Simulation summary

Formula  Symmetry  System  Method  Remark  Result
MgO  Fm3̄m  pair made of Sc replacing Mg and Ti replacing Mg (Sc_Mg–Ti_Mg), charge 0, spin 3/2, about C2v symmetry, nucleus: O with 5 Mg at 2.03 to 2.11 Å and 1 Ti at 2.21 Å, 2.21 Å from the atom with the most spin, mean of 2 alike  r2SCAN on HSE06 geometries  -  eQV_zz/h at the ¹⁷O nucleus -0.23 MHz; net unpaired spin inside the atomic Voronoi polyhedron 0.060 electrons
HfO₂  Pca2₁  pair made of Sr replacing Hf and Sr replacing Hf (Sr_Hf–Sr_Hf), charge -1, spin 1/2, about C1 symmetry, nucleus: O with 1 O at 2.06 Å, 2 Hf at 2.09 to 2.10 Å and 1 Sr at 2.33 Å, with the most spin  r2SCAN on HSE06 geometries  the electron may be partly the host's own  eQV_zz/h at the ¹⁷O nucleus -9.11 MHz; net unpaired spin inside the atomic Voronoi polyhedron 0.570 electrons
β-Ga₂O₃  -  pair made of Al replacing Ga and Ti replacing Ga (Al_Ga–Ti_Ga), charge 0, spin 1/2, on the Ga site with 6 O at a mean 2.00 Å and the Ga site with 6 O at a mean 2.00 Å, about C1 symmetry, nucleus: O with 2 Ga at 1.82 to 1.93 Å and 1 Ti at 2.01 Å, 2.01 Å from the atom with the most spin  PBEsol on HSE06 geometries  the sign means little, as η is near 1  eQV_zz/h at the ¹⁷O nucleus -3.60 MHz
α-Al₂O₃  -  pair made of Si replacing Al and Si replacing Al (Si_Al–Si_Al), charge +1, spin 1/2, about C1 symmetry, nucleus: O with 1 Si at 1.70 Å and 2 Al at 1.85 to 1.96 Å, 2.45 Å from the atom with the most spin  PBEsol on HSE06 geometries  this charge is never the stable one; the sign means little, as η is near 1  eQV_zz/h at the ¹⁷O nucleus 3.78 MHz
m-O₂Zr  -  Tc replacing Zr (Tc_Zr), charge +1, spin 1, about C1 symmetry, nucleus: O with 1 Tc at 2.00 Å and 2 Zr at 2.10 to 2.11 Å, 2.0 Å from the atom with the most spin  r2SCAN on HSE06 geometries  -  eQV_zz/h at the ¹⁷O nucleus -3.88 MHz; net unpaired spin inside the atomic Voronoi polyhedron 0.038 electrons
HfO₄Zr  Pc  pair made of Al replacing Hf and the H interstitial (Al_Hf–Hᵢ), polar orthorhombic phase, Hf and Zr in alternate (001) planes, charge +1, spin 1/2, about C1 symmetry, nucleus: O with 2 Hf at 2.06 to 2.13 Å and 1 Zr at 2.19 Å, 2.59 Å from the atom with the most spin  r2SCAN on HSE06 geometries  a lower, rearranged state exists  eQV_zz/h at the ¹⁷O nucleus 0.86 MHz; net unpaired spin inside the atomic Voronoi polyhedron 0.112 electrons